Calculated properties

At the DFT (r2SCAN) level, Pb₂(CO₃)F₂ (space group Pbcn, No. 60) (remark: without LO-TO splitting) shows a top zone-centre optical mode of 1448 cm^-1.

At the DFT (r2SCAN) level, Sm₄N₂S₃ (space group C2/m, No. 12) (remark: without LO-TO splitting) shows a top zone-centre optical mode of 637 cm^-1.

At the r2SCAN+rVV10 level, Cu₂HgGeTeSe₃ (space group Cm, No. 8) (remark: without LO-TO splitting) shows a top zone-centre optical mode of 259 cm^-1.

According to r2SCAN+rVV10, KFeSe₂ (space group C2/c, No. 15) (remark: without LO-TO splitting) has a top zone-centre optical mode of 307 cm^-1.

According to DFT (r2SCAN), WAl₄ (space group Cm, No. 8) (remark: without LO-TO splitting) has a top zone-centre optical mode of 440 cm^-1.

According to r2SCAN+rVV10, BaSrAs₂ (space group P6̄2m, No. 189) (remark: without LO-TO splitting) has a top zone-centre optical mode of 262 cm^-1.

According to DFT (r2SCAN), SrSiS₃ (space group C2/m, No. 12) (remark: has imaginary modes; without LO-TO splitting) has a top zone-centre optical mode of 596 cm^-1.

At the DFT (r2SCAN) level, alpha-Zr(SO₄)₂ (remark: without LO-TO splitting) shows a top zone-centre optical mode of 1358 cm^-1.

At the DFT (r2SCAN) level, BaScS₂F (space group P4/mmm, No. 123) (remark: without LO-TO splitting) shows a top zone-centre optical mode of 388 cm^-1.

According to r2SCAN+U+rVV10, NiCo₅O₁₂ (space group P1̄, No. 2) (remark: without LO-TO splitting) has a top zone-centre optical mode of 643 cm^-1.

According to r2SCAN+rVV10, Ca3As2 (space group P-3m1) (remark: without LO-TO splitting) has a top zone-centre optical mode of 231 cm^-1.

According to DFT (r2SCAN), VCoB₃ (space group Cmcm, No. 63) (remark: without LO-TO splitting) has a top zone-centre optical mode of 942 cm^-1.

According to DFT (r2SCAN), Rb₂ThMo₃O₁₂ (space group C2/c, No. 15) (remark: without LO-TO splitting) has a top zone-centre optical mode of 972 cm^-1.

According to DFT (r2SCAN), La₂Ni₃ (space group Cmce, No. 64) (remark: without LO-TO splitting) has a top zone-centre optical mode of 232 cm^-1.

At the DFT (r2SCAN) level, YMoB₄ (space group Pbam, No. 55) (remark: without LO-TO splitting) shows a top zone-centre optical mode of 870 cm^-1.

At the DFT (r2SCAN) level, SrAlNbO₅ (space group C2/c, No. 15) (remark: without LO-TO splitting) shows a top zone-centre optical mode of 916 cm^-1.

According to DFT (r2SCAN), Y₂BiO₅ (space group P2₁/c, No. 14) (remark: has imaginary modes; without LO-TO splitting) has a top zone-centre optical mode of 619 cm^-1.

According to DFT (r2SCAN), BaCaMg2Ge2 (space group P-3m1) (remark: without LO-TO splitting) has a top zone-centre optical mode of 290 cm^-1.

According to DFT (r2SCAN), Sc₄Ti₃O₁₂ (space group P1̄, No. 2) (remark: without LO-TO splitting) has a top zone-centre optical mode of 781 cm^-1.

According to r2SCAN+rVV10, Sr₄SnSe₅ (space group I4, No. 79) (remark: without LO-TO splitting) has a top zone-centre optical mode of 153 cm^-1.

At the r2SCAN+rVV10 level, ZrNBr (space group Pmmn, No. 59) (remark: without LO-TO splitting) shows a top zone-centre optical mode of 656 cm^-1.

According to DFT (r2SCAN), Ti₃Pd₄Sb₄ (space group I4̄2m, No. 121) (remark: without LO-TO splitting) has a top zone-centre optical mode of 249 cm^-1.

According to DFT (r2SCAN), Sr₃Gd₄O₉ (space group R3, No. 146) (remark: without LO-TO splitting) has a top zone-centre optical mode of 640 cm^-1.

At the DFT (r2SCAN) level, La3CoSiS7 (space group P63) (remark: without LO-TO splitting) shows a top zone-centre optical mode of 557 cm^-1.